r2SCAN meta-GGA predicts that GaCr5S8 (Cm) has a S 3p-band center vs. VBM (occupied states) of -3.09 eV. r²SCAN+rVV10 predicts that SrCs3Ge2Cl9 (P-3m1) has a Cl 3p-band center vs. VBM (occupied states) of -3.02 eV. r²SCAN+rVV10 predicts that Na3CrPu2Te6 (C2/m) has a Te 5s-band center vs. VBM (occupied states) of -10.97 eV, a 5p-projected electron count per Te site in the occupied bands of 4.6 and a Te 5p-band center vs. VBM (occupied states) of -2.55 eV. r²SCAN+rVV10 predicts that BaTe3S6 (Cmc21) has a S 3p-band center vs. VBM (occupied states) of -3.05 eV. r2SCAN meta-GGA predicts that HgCu2GeTeS3 (Cm) has a S 3p-band center vs. VBM (occupied states) of -4.11 eV. r²SCAN+rVV10 gives HgTl3Na3Cl8 (R-3m) a Cl 3p-band center vs. VBM (occupied states) of -1.80 eV. r²SCAN+rVV10 predicts that GeSbS (Pnna) has a Sb 5p-band center vs. VBM (occupied states) of -2.15 eV, a 3p-projected electron count per S site in the occupied bands of 4.5 and a S 3p-band center vs. VBM (occupied states) of -2.64 eV. r²SCAN+rVV10 gives SnPuRbSe3 (P2_1/m) a Sn 5s-band center vs. VBM (occupied states) of -6.59 eV, a 5p-projected electron count per Sn site in the occupied bands of 2.0, a 4p-projected electron count per Se site in the occupied bands of 4.6 and a Se 4p-band center vs. VBM (occupied states) of -2.73 eV. r²SCAN+rVV10 predicts that Sn5CaTe6 (C2/m) has a Te 5p-band center vs. VBM (occupied states) of -2.91 eV. r²SCAN+rVV10 predicts that Pu2InTl3Te6 (C2/m) has a Te 5p-band center vs. VBM (occupied states) of -2.15 eV. r²SCAN+rVV10 predicts that Tl2LiK3I6 (C2/m) has an I 5p-band center vs. VBM (occupied states) of -1.31 eV. r²SCAN+rVV10 gives DyAgTe2 (P-421m) a Te 5p-band center vs. VBM (occupied states) of -2.60 eV. r²SCAN+rVV10 gives Al3AsSe3 (Cm) a Se 4p-band center vs. VBM (occupied states) of -3.16 eV. r²SCAN+rVV10 gives RuTlK2Cl6 (P-1) a Ru 4d-band center vs. VBM (occupied states) of -2.25 eV, a 3p-projected electron count per Cl site in the occupied bands of 5.5 and a Cl 3p-band center vs. VBM (occupied states) of -3.24 eV. r²SCAN+rVV10 gives ScMnBa2S5 (Cmc2_1) a S 3p-band center vs. VBM (occupied states) of -2.16 eV. r²SCAN+rVV10 predicts that Ag2Ti2P2S11 (Pnma) has a S 3p-band center vs. VBM (occupied states) of -3.24 eV. r²SCAN+U+rVV10 gives TlFe2PdCl8 (C2/m) a Pd 4d-band center vs. VBM (occupied states) of -1.45 eV, a 3p-projected electron count per Cl site in the occupied bands of 5.5 and a Cl 3p-band center vs. VBM (occupied states) of -3.37 eV. r2SCAN meta-GGA gives K3B12H12I (R-3m) an I 5p-band center vs. VBM (occupied states) of -0.25 eV. r²SCAN+rVV10 gives Sb2AsSe2 (C2/m) an As 4p-band center vs. VBM (occupied states) of -3.19 eV, a 4p-projected electron count per Se site in the occupied bands of 4.5 and a Se 4p-band center vs. VBM (occupied states) of -3.07 eV. r2SCAN meta-GGA gives VU2Na3Se6 (C2/m) a Se 4p-band center vs. VBM (occupied states) of -3.27 eV. r²SCAN+rVV10 predicts that LaAsTe (Pnma) has an As 4p-band center vs. VBM (occupied states) of -2.57 eV, a 5s-projected electron count per Te site in the occupied bands of 1.6, a Te 5s-band center vs. VBM (occupied states) of -10.72 eV, a 5p-projected electron count per Te site in the occupied bands of 4.4 and a Te 5p-band center vs. VBM (occupied states) of -2.32 eV. r2SCAN meta-GGA predicts that PaCdLiS4 (Imma) has a S 3p-band center vs. VBM (occupied states) of -1.86 eV. r²SCAN+rVV10 gives YKTeSe (R3m) a Te 5p-band center vs. VBM (occupied states) of -1.56 eV, a 4p-projected electron count per Se site in the occupied bands of 4.9 and a Se 4p-band center vs. VBM (occupied states) of -2.25 eV. r²SCAN+rVV10 predicts that NpLiRb2S4 (P2/m) has a S 3p-band center vs. VBM (occupied states) of -1.87 eV.